* (110) face of silicon whose topmost atoms each carry a single hydrogen atom, O atom (in C2H5O2; bonded to H and C) of reacted acetic acid (turned into C2H5O2 (with H from the slab, on Si)), adsorbate coverage of 0.80 per nm²: r2SCAN ΔSCF on r2SCAN+rVV10 geometries (remark: other products may be lower) O 1s binding energy (referenced to the vacuum level of the adsorbate-free surface, calibrated to one measured line) 537.60 eV
* Lu-doped rocksalt Ga0.75Sc0.25N with 8.33% of the cation sites substituted, zero pressure, one Ga32Sc12Lu4N48 SQS: r2SCAN+rVV10 ECN(N) 5.8, average bond length of N 2.161 Å
* amorphous In-Ga-Zn-O (In:Ga:Zn = 4:2:3), O atom (neighbours Zn at 1.93 Å (which has 4 O), Zn at 2.02 Å (4 O), In at 2.06 Å (5 O)), non-defective cell, melt-quench realization 1, spectrum broadened by 1 eV, photon energies calibrated using the experimental ZnO peak: LAK with a full core hole on r2SCAN geometries (remark: not checked against measurements; a learned potential made the glass) peak absorption cross section at the oxygen K edge (1st peak out of 3) 0.99 Mb, O K-edge XAS peak cross-section (peak 2 of 3) 0.55 Mb, O K-edge absorption cross section at the 3rd of 3 peaks 0.42 Mb
* GaN (P63mc) with Mg on 6.25% of the Ga sites (2.7×10²¹ cm⁻³), periodic array of neutral dopants, at the undoped r2SCAN lattice, no spin-orbit coupling: TASK on r2SCAN geometries (remark: not checked against measurements) fraction of spectral weight remaining in the unfolded band at the Fermi surface (FS) 70 %, contribution of magnesium orbitals to the band on the Fermi surface (FS) 1.6 %, host band weight on the substitution site before doping (at the Fermi surface) 1.5 %
* bare W(110), reaction Hf(NMe2)4 → Hf(NMe2)3* + NMe2* (Hf(NMe2)4 = tetrakis(dimethylamido)hafnium) at a full inhibitor layer of (diethylamino)trimethylsilane (bound by SiMe3(NEt2) → SiC7H18N* + ½ H2; 2.0 per nm²), 1.48 nm² cell, gas at 10 Pa: transition-state theory on optB88-vdW//r2SCAN+rVV10 (remark: not checked against measurements; an unconfirmed saddle; its electronic state is in doubt; other bonds change too; the inhibitors move aside, over an unknown barrier; the product can fall back, so it assumes a further step that takes 1 s; with estimated vibrations) log10(r_net / s⁻¹) per site at 150 °C, competing reactions neglected -28.8, log10(r_net / s⁻¹) per site at 250 °C, competing reactions neglected -27.1, log10(r_net / s⁻¹) per site at 350 °C, competing reactions neglected -25.9
* gaseous AlMe(SiH3), name: methyl(silyl)aluminium: binary-encounter-Bethe (BEB) theory on Hartree-Fock orbitals with an ωB97M-V threshold (remark: not checked against measurements) maximum total electron ionization cross section σ_max 11.5 Å², peak position of the electron-impact ionization cross section 56 eV
* P substituting for S in free-standing monolayer 1T-HfS2: r2SCAN+rVV10 (remark: a lower bound, as the guest's own compounds aren't counted; not checked against measurements) formation energy of the neutral defect under Hf-rich conditions, with P from black P 0.51 eV, formation energy of the neutral defect under S-rich conditions, with P from black P 3.11 eV
* amorphous Si3N4 surface with 4.3 NH2 nm⁻² and 4.3 NH nm⁻², tris(cyclopentadienyl)lanthanum adsorbed, 1.16 nm² surface unit cell, gas-phase pressure of 10 Pa: transition-state theory on rev-vdW-DF2//r2SCAN+rVV10 (remark: not checked against measurements; one patch of a glass that a learned potential made; the slab has a lower form) common logarithm of the fraction of sites occupied by the intact molecule at equilibrium at 250 °C, disregarding reactions -2.2
* aqueous oxidation of the Si-Si bond of Si(OH)3-SiH3 (a cluster model of silicon) by H2O2 with H3O⁺, 3 extra explicit H2O, preassociated etchant at 1 mol/L, multistep oxidation: r2SCAN-D4/SMD//B3LYP-D4 (remark: this method missed its lab check) effective activation Gibbs energy at 25 °C (maximum rise above the lowest preceding minimum, reactants included) 60.9 kJ/mol, log10 of the Eyring rate constant per bond (s⁻¹) at 25 °C and 1 M preassociated etchant 2.1
* gas-phase reaction SbH2Ph → SbH + C6H6: ωB97M(2)//PBE0-D3(BJ) (remark: not checked against measurements) ΔH_rxn at 298 K 70.5 kJ/mol
* amorphous In-Ga-O with In:Ga = 1:5, Ga atom (bonded to 5 O; to 4 O without the defect; 2.56 Å from the defect) at an O vacancy holding one H (charge -1; as H on metal; the missing O was bonded to 3 Ga; nearest metals Ga at 1.9 Å, Ga at 2.0 Å, Ga at 2.6 Å, Ga at 3.2 Å and Ga at 3.4 Å): r2SCAN meta-GGA (remark: such values missed their lab check; a learned potential made the glass; metals trap two of the electrons, and in HSE06 such forms are almost never as stable as charge +1) ⁷¹Ga quadrupole coupling constant (C_Q) 11.2 MHz, η_Q 0.31
* the reaction RuHCl3* → RuCl3* + H* on Ru(0001): rev-vdW-DF2 Ru–H distance in the transition state, breaking bond 2.50 Å, absolute value of the transition-state imaginary frequency, frozen slab 555 cm⁻¹, net QTAIM charge on the adsorbate in the transition state -1.04 e, zero-point energy correction to the forward activation energy -0.08 eV
* hydrogenated amorphous silicon (a-Si:H) containing 10% hydrogen (H12Si108 supercell), one CH4 molecule, most stable location in one simulation box, center-to-nearest-atom distance in undisturbed glass: 2.86 Å, shortest contact: H···Si 2.41 Å: r2SCAN+rVV10 (remark: not checked against measurements; a learned potential made the glass) solution energy (relative to the free gas, negative if bound) 0.73 eV, zero-point energy correction to the solution energy 0.09 eV
* amorphous In-Zn oxide (In:Zn = 1:5), O atom (bonded to 4 Zn; 3.30 Å from the defect) at an O vacancy holding one H (charge -1; as H on metal; the missing O was bonded to 4 Zn; nearest metals Zn at 1.8 Å, Zn at 1.9 Å, Zn at 2.1 Å, Zn at 2.7 Å and Zn at 3.1 Å): LAK on r2SCAN geometries (remark: such values missed their lab check; a learned potential made the glass; it may ionize in a larger cell; metals trap two of the electrons, and in HSE06 such forms are almost never as stable as charge +1) ¹⁷O C_Q 1.87 MHz
* amorphous InGaZnO4 with an amorphous HfO2 overlayer, O atom (bonded to 1 H at 0.99 Å and 3 Hf at 2.13 to 2.67 Å; bonded to the added H; 2.6 Å into the amorphous HfO2 from the interface) at interstitial H (charge +1; 1.7 Å into the amorphous HfO2 from the interface) in a stack: HSE06 ΔSCF (remark: atoms' shifts narrowly missed their lab check; one small model of the interface) XPS binding-energy shift of O 1s from the same atom's defect-free value 1.66 eV
* In3AlAs4 (P-43m), Ta on Al's site, an ordered alloy: r2SCAN+rVV10 with HSE06 band edges highest stable charge state 2 e, lowest stable charge state q 0.00 e